First-principles data

According to transition-state theory on HSE06-D3(BJ)//r2SCAN+rVV10 (no better than guessing on published processes), the initial uptake of Hf(NO3)4 with no inhibitor on model Mo native-oxide surface (amorphous MoO3, 4.1 OH sites/nm²) with respect to amorphous SiO2 (4.1 OH sites/nm²) (precursor at 10 Pa) (remark: r2SCAN+rVV10 missed its lab check on sticking probabilities; first steps on ideal surfaces, not a film's selectivity; one patch of a glass that a learned potential made; the slab has a lower form; this approach missed its lab check on selectivity) has a decimal log of the ratio of uptake rates on oxidized Mo and on SiO2 at 150 °C of 1.3, a decimal log of the ratio of uptake rates on oxidized Mo and on SiO2 at 250 °C of 1.3 and a decimal log of the ratio of uptake rates on oxidized Mo and on SiO2 at 350 °C of 1.3.